{"formula": "BiCdI", "sg": "P21/m", "xc": "r2SCAN+rVV10", "first-neighbor distance r(Bi–Cd) [Å]": 2.81, "first-neighbor distance r(Cd–I) [Å]": 2.99}
{"formula": "RbAuNpSe3", "sg": "Cmcm", "xc": "r2SCAN+rVV10", "first-neighbor distance r(Au–Se) [Å]": 2.55, "first-neighbor distance r(Np–Se) [Å]": 2.85, "first-neighbor distance r(Rb–Se) [Å]": 3.43}
{"formula": "MnSb (manganese antimonide)", "sg": "Pmma", "xc": "r²SCAN", "first-neighbor distance r(Mn–Sb) [Å]": 2.67, "nearest-neighbour Mn–Mn distance [Å]": 2.73}
{"formula": "VPd4Au3 intermetallic", "sg": "I4/mmm", "xc": "r²SCAN", "first-neighbor distance r(Pd–Au) [Å]": 2.74, "first-neighbor distance r(V–Pd) [Å]": 2.74}
{"formula": "hafnium zirconium nitride Hf2Zr3N4", "sg": "P-3m1", "xc": "r²SCAN", "first-neighbor distance r(Hf–N) [Å]": 2.24, "first-neighbor distance r(Zr–N) [Å]": 2.32}
{"formula": "LaTiGe3", "sg": "P63/mmc", "xc": "r²SCAN", "nearest-neighbour Ge–Ge distance [Å]": 2.56, "first-neighbor distance r(Ti–Ge) [Å]": 2.62, "first-neighbor distance r(La–Ge) [Å]": 3.17}
{"formula": "LaHg2 intermetallic", "sg": "P6/mmm", "xc": "r²SCAN", "nearest-neighbour Hg–Hg distance [Å]": 2.90, "first-neighbor distance r(La–Hg) [Å]": 3.42}
{"formula": "Ca2LaNiPt8 intermetallic", "sg": "R-3m", "xc": "r²SCAN", "first-neighbor distance r(Ni–Pt) [Å]": 2.57, "nearest-neighbour Pt–Pt distance [Å]": 2.70, "first-neighbor distance r(Ca–Pt) [Å]": 3.05, "first-neighbor distance r(La–Pt) [Å]": 3.12}
{"formula": "Cs2ZrCl6", "sg": "Fm-3m", "xc": "r2SCAN+rVV10", "first-neighbor distance r(Zr–Cl) [Å]": 2.47, "first-neighbor distance r(Cs–Cl) [Å]": 3.65}
{"formula": "AgIO2F2", "sg": "Cmcm", "xc": "r2SCAN+rVV10", "first-neighbor distance r(I–O) [Å]": 1.80, "first-neighbor distance r(I–F) [Å]": 2.01, "first-neighbor distance r(Ag–O) [Å]": 2.21}
{"formula": "V2Ni9Sn intermetallic", "sg": "P4/mmm", "xc": "r²SCAN", "first-neighbor distance r(V–Ni) [Å]": 2.44, "nearest-neighbour Ni–Ni distance [Å]": 2.47, "first-neighbor distance r(Ni–Sn) [Å]": 2.53}
{"formula": "magnesium scandium niobium nitride MgScNb2N4", "sg": "P2/m", "xc": "r²SCAN", "first-neighbor distance r(Nb–N) [Å]": 2.18, "first-neighbor distance r(Mg–N) [Å]": 2.19, "first-neighbor distance r(Sc–N) [Å]": 2.21}
{"formula": "Sc6AuAl3 intermetallic", "sg": "P21/m", "xc": "r²SCAN", "first-neighbor distance r(Sc–Au) [Å]": 2.66, "first-neighbor distance r(Sc–Al) [Å]": 2.82, "nearest-neighbour Sc–Sc distance [Å]": 3.02}
{"formula": "cesium potassium plutonium fluoride Cs3K2PuF9", "sg": "P-3m1", "xc": "r2SCAN+U", "first-neighbor distance r(Pu–F) [Å]": 2.16, "first-neighbor distance r(K–F) [Å]": 2.52, "first-neighbor distance r(Cs–F) [Å]": 2.86}
{"formula": "thallium indium plutonium bromide Tl2InPuBr6", "sg": "P21/c", "xc": "r2SCAN+U", "first-neighbor distance r(Pu–Br) [Å]": 2.88, "first-neighbor distance r(In–Br) [Å]": 3.26, "first-neighbor distance r(Tl–Br) [Å]": 3.27}
{"formula": "Rb2CdSiTe4", "sg": "I-42m", "xc": "r2SCAN+rVV10", "first-neighbor distance r(Si–Te) [Å]": 2.55, "first-neighbor distance r(Cd–Te) [Å]": 2.86, "nearest-neighbour Rb–Rb distance [Å]": 3.61}
{"formula": "La3SbN", "sg": "P63/mmc", "xc": "r2SCAN+rVV10", "first-neighbor distance r(La–N) [Å]": 2.51, "first-neighbor distance r(La–Sb) [Å]": 3.53}
{"formula": "potassium zinc aluminum fluoride KZnAlF6", "sg": "Pnma", "xc": "r²SCAN", "first-neighbor distance r(Al–F) [Å]": 1.79, "first-neighbor distance r(Zn–F) [Å]": 1.93, "first-neighbor distance r(K–F) [Å]": 2.72}
{"formula": "Ta2Pt3Zn intermetallic", "sg": "P4/mmm", "xc": "r²SCAN", "first-neighbor distance r(Pt–Zn) [Å]": 2.69, "first-neighbor distance r(Ta–Pt) [Å]": 2.80, "nearest-neighbour Pt–Pt distance [Å]": 2.83}
{"formula": "KMgFe2Cl8", "sg": "C2/m", "xc": "r2SCAN+U+rVV10", "first-neighbor distance r(Fe–Cl) [Å]": 2.21, "first-neighbor distance r(Mg–Cl) [Å]": 2.47, "first-neighbor distance r(K–Cl) [Å]": 3.16}
{"formula": "Sr2La6Cu3IrO16", "sg": "C2/m", "xc": "r2SCAN+U", "first-neighbor distance r(Cu–O) [Å]": 1.91, "first-neighbor distance r(Ir–O) [Å]": 1.97, "first-neighbor distance r(La–O) [Å]": 2.29, "first-neighbor distance r(Sr–O) [Å]": 2.39}
{"formula": "Sr2Ag2In3 intermetallic", "sg": "C2/m", "xc": "r²SCAN", "first-neighbor distance r(Ag–In) [Å]": 2.84, "first-neighbor distance r(Sr–Ag) [Å]": 3.26}
{"formula": "barium iron cobalt arsenide BaFeCoAs2", "sg": "I-4m2", "xc": "r²SCAN", "first-neighbor distance r(Co–As) [Å]": 2.40, "first-neighbor distance r(Fe–As) [Å]": 2.40, "first-neighbor distance r(Ba–As) [Å]": 3.42}
{"formula": "Na3(H2SO4)(HSO4)3", "sg": "P1", "xc": "r²SCAN", "first-neighbor distance r(H–O) [Å]": 0.99, "first-neighbor distance r(S–O) [Å]": 1.44, "first-neighbor distance r(Na–O) [Å]": 2.35}